Computed values

[PBEsol] Ga₅ScN₆ (Pmm2, #25): lowest zone-centre optic mode frequency (negative when imaginary) = 93.74 cm-1, mean high-frequency relative permittivity = 6.199, static refractive index n(0) averaged over directions = 2.490
[HSE06] MgRuAl (Amm2): lowest zone-centre optic mode frequency (negative when imaginary) = 88.33 cm-1
[MACE-MPA-0 (machine-learned potential)] Ti₅WPt₄ (P4/mmm, #123): lowest zone-centre optic mode frequency (negative when imaginary) = 45.79 cm-1
[PET-OMat-S (machine-learned potential)] Zr₂PtNiSi₂ (R3m, #160): lowest zone-centre optic mode frequency (negative when imaginary) = 106.8 cm-1
[SevenNet-l3i5 (machine-learned potential)] Mn₃Pt₂PdNi₆ (Pmm2, #25): lowest zone-centre optic mode frequency (negative when imaginary) = 65.27 cm-1
[PET-OMat-S (machine-learned potential)] WPt₄Ir₃ (I4/mmm, #139): lowest zone-centre optic mode frequency (negative when imaginary) = 78.49 cm-1
[SevenNet-0 (machine-learned potential)] PbInAsSe (R3m, #160): lowest zone-centre optic mode frequency (negative when imaginary) = 26.51 cm-1
[PET-OMat-S (machine-learned potential)] Pt₃AgNi₄ (P2/m, #10): lowest zone-centre optic mode frequency (negative when imaginary) = 61.86 cm-1
[SevenNet-0 (machine-learned potential)] CdIn₃Ir₄Rh₄Al₄ (P4̄3m, #215): lowest zone-centre optic mode frequency (negative when imaginary) = 67.34 cm-1
[PBEsol] PbHg₃S₄ (P4̄3m, #215): lowest zone-centre optic mode frequency (negative when imaginary) = 15.57 cm-1, mean high-frequency relative permittivity = 8.838, static refractive index n(0) averaged over directions = 2.973, extraordinary minus ordinary refractive index = 0.000
[r2SCAN] LaCuP (P6₃/mmc, #194): lowest zone-centre optic mode frequency (negative when imaginary) = 103.0 cm-1
[PET-OMat-S (machine-learned potential)] tetragonal LaOF: lowest zone-centre optic mode frequency (negative when imaginary) = 117.4 cm-1
[optB88-vdW] LuInCr₂O₈ (P3̄m1, #164): lowest zone-centre optic mode frequency (negative when imaginary) = -54.10 cm-1
[HSE06] Ba₂PtCu (Amm2, #38): lowest zone-centre optic mode frequency (negative when imaginary) = 60.27 cm-1
[r2SCAN] MgCdZnHgS₄ (Pmm2, #25): lowest zone-centre optic mode frequency (negative when imaginary) = 30.71 cm-1
[SevenNet-l3i5 (machine-learned potential)] Be₂Si₂BiAs₃ (C2, #5): lowest zone-centre optic mode frequency (negative when imaginary) = 76.71 cm-1
[PET-OMat-S+D3(BJ) (machine-learned potential)] phenanthrene (C₁₄H₁₀): lowest zone-centre optic mode frequency (negative when imaginary) = 41.66 cm-1
[MACE-MPA-0 (machine-learned potential)] Cd₃Hg₅S₄Se₄ (P3m1, #156): lowest zone-centre optic mode frequency (negative when imaginary) = 13.62 cm-1
[PET-OMat-S (machine-learned potential)] Ba₂Ca₂ZnCd (Amm2, #38): lowest zone-centre optic mode frequency (negative when imaginary) = 36.51 cm-1
[PET-OMat-S (machine-learned potential)] CuAuAgSn2 (P3m1): lowest zone-centre optic mode frequency (negative when imaginary) = 29.36 cm-1
[PET-MAD-S 1.6+D3(BJ) (machine-learned potential)] C₆Cl₄S₄ (P2₁/c, #14): lowest zone-centre optic mode frequency (negative when imaginary) = 21.04 cm-1
[EAM (force field)] PtAg₃ (Pm3̄m, #221): lowest zone-centre optic mode frequency (negative when imaginary) = 103.0 cm-1
[PBEsol] CaPtPdGe₂ (I4̄m2, #119): lowest zone-centre optic mode frequency (negative when imaginary) = 57.16 cm-1
[MACE-MPA-0 (machine-learned potential)] Zr4WN5 (R-3m): lowest zone-centre optic mode frequency (negative when imaginary) = 54.37 cm-1